First-principles data

ordered InP<sub>0.5</sub>Sb<sub>0.5</sub> in P3m1, No. 156; optB88-vdW; enthalpy of formation: -0.1 eV/atom
ZnCdV2O7 in C2/m, C2 order with 67% unlike pairs; WC (remark: doubtful: it includes the strain energy of another functional's geometry); enthalpy of formation: -2.0 eV/atom
BaPbZrNbO<sub>6</sub> in P4mm, No. 99; LDA; enthalpy of formation: -3.1 eV/atom
BaMn<sub>2</sub>As<sub>2</sub>O<sub>10</sub> in Fddd, No. 70; PBE+U; enthalpy of formation: -1.9 eV/atom
manganese monosilicide in F-43m, No. 216; GGA-PBE; enthalpy of formation: 0.7 eV/atom [experimental value: MnSi (P213): formation enthalpy -14.48 kcal/mol, or -0.314 eV/atom (298 K)]
ordered FeSn<sub>0.25</sub>Si<sub>0.75</sub> in R3, No. 146; LDA; enthalpy of formation: -0.4 eV/atom
Fe<sub>7</sub>Co in Cmmm, No. 65; GGA-PBEsol; enthalpy of formation: 0.0 eV/atom
ordered In<sub>0.75</sub>Al<sub>0.25</sub>P in Pmmm, No. 47; GGA-PBEsol; enthalpy of formation: 0.1 eV/atom
MoRuNi<sub>2</sub> in Pmmm, No. 47; revTPSS (remark: doubtful: it includes the strain energy of another functional's geometry); enthalpy of formation: 0.1 eV/atom
Au<sub>4</sub>Ag<sub>5</sub>Sb<sub>3</sub> in P3m1, No. 156; PET-OMat-S (machine-learned potential); enthalpy of formation: 0.0 eV/atom
Hg<sub>2</sub>BeSTe<sub>2</sub> in Imm2, No. 44; RPBE+D3 (remark: doubtful: it includes the strain energy of another functional's geometry); enthalpy of formation: -0.1 eV/atom
Gd<sub>2</sub>SiWO<sub>8</sub> in I-4, No. 82; GGA-PBEsol; enthalpy of formation: -3.0 eV/atom
ZrSi<sub>4</sub>C<sub>3</sub>Ge<sub>2</sub> in R3m, No. 160; r²SCAN (remark: doubtful: it includes the strain energy of another functional's geometry); enthalpy of formation: 0.1 eV/atom
Ti<sub>4</sub>VCN<sub>4</sub> in Immm, No. 71; revPBE (remark: doubtful: it includes the strain energy of another functional's geometry); enthalpy of formation: -1.5 eV/atom
HfTiTaN<sub>3</sub> in P3m1, No. 156; LDA; enthalpy of formation: -1.9 eV/atom
HfVCSi in R3m, No. 160; MACE-MPA-0 (machine-learned potential); enthalpy of formation: -0.5 eV/atom
ordered NiP<sub>0.5</sub>As<sub>0.5</sub> in Amm2, No. 38, Amm2 order with 61% unlike pairs; GGA-PBE; enthalpy of formation: -0.3 eV/atom
Sn4S2SeTe in Cmmm; LAK (remark: doubtful: it includes the strain energy of another functional's geometry); enthalpy of formation: -0.2 eV/atom
Ho3Ni4Bi8 in Pbam; GGA-PBE; enthalpy of formation: -0.3 eV/atom
Hf<sub>3</sub>ScTi<sub>4</sub>Si<sub>8</sub> in Pm, No. 6; GGA-PBEsol; enthalpy of formation: -0.9 eV/atom
HfZrTa2Si4 in Pm; GGA-PBE; enthalpy of formation: -0.7 eV/atom
K<sub>4</sub>CoO<sub>3</sub> in Cc, No. 9; PBE+U; enthalpy of formation: -1.4 eV/atom
Al<sub>5</sub>InN<sub>6</sub> in C2/m, No. 12; SCAN (remark: doubtful: it includes the strain energy of another functional's geometry); enthalpy of formation: -1.1 eV/atom
TiWCo<sub>6</sub> in P4/mmm, No. 123; BLYP (remark: doubtful: it includes the strain energy of another functional's geometry); enthalpy of formation: -0.1 eV/atom